Computed values

Crystal & Space group & System & Functional & Remark & Result \\
\hline
3R-MoS2 & R3m & K on Mo's site & DD-RSH-CAM & - & most positive thermodynamically stable charge state 0.00 e \\
copper interstitial embedded in the layer of an unsupported 1T-PtSe2 monolayer & - & - & DFT-HSE06 & a charge is only barely stable & maximum stable defect charge q_max 1 e; smallest stable q (signed) -1 e \\